{"formula": "tetragonal WMoO6", "sg": "#99", "case": "Ta substituting for W, site fraction 1/4", "xc": "r2SCAN", "lattice constant a [Å]": 5.322, "change in volume per atom [%]": 0.903}
{"formula": "AlGaP2", "sg": "P-4m2", "xc": "PBE", "lattice constant a [Å]": 3.896, "lattice constant c [Å]": 16.49}